The adsorbed product of the step O-Mo(NtBu)2(NMe2)* → O-Mo(NtBu)(NMe2)(NH)* + Me2C=CH2 (earlier: Mo(NtBu)2(NMe2)2 binds at O-H and loses NMe2 as HNMe2) on α-cristobalite SiO2(101) with 4.9 Q³ silanols/nm² (surface coverage 0.61 nm⁻²) was studied in r2SCAN on r2SCAN+rVV10 geometries (remark: the product may have lower forms), where its shift of the vacuum level by the adsorbate (relative to the adsorbate-free surface) equals -0.70 eV.